compound  space group  system  method  remark  result
CuAl2  I4/mcm, no. 140  (001) face, outer planes as cut: Cu2/Al4/Cu2/Al4 at depths of 0.0/1.2/2.4/3.7 Å, axes: 6.0 × 6.0 × 4.9 Å  rev-vdW-DF2  not checked against measurements  surface energy γ (at mid-range chemical potentials) 1.88 J m-2; surface energy γ (Al-poor limit) 1.86 J m-2; surface energy γ (Al-rich limit) 1.90 J m-2
SnO2 (P42/mnm) doped on the Sn site at an atomic ratio Sb/(Sb + Sn) = 3.12% (8.6×10²⁰ cm⁻³)  -  regularly spaced neutral dopants, constrained to the pristine r2SCAN cell, no SO coupling  HSE06 on r2SCAN geometries  not checked against measurements  EF − EC 1.143 eV